alpha-Sr2VO4
functional: DFT-HSE06
net magnetic moment μ: 0.14 Bohr magnetons per atom

Si7C (space group Pm), at 2.5 GPa
functional: DFT-r2SCAN
maximum first-shell C–neighbour separation r_max: 2.074 angstrom
relative change in volume ΔV/V0: -2.183 %

hexagonal Al3 C1 Sc5 (space group #193)
functional: BEEF-vdW
remark: doubtful: it includes the strain energy of another functional's geometry
formation energy: -0.41 eV per atom

Lu3SbO3 (space group C2/m)
functional: DFT-HSE06
theoretical smallest direct gap: 1.388 eV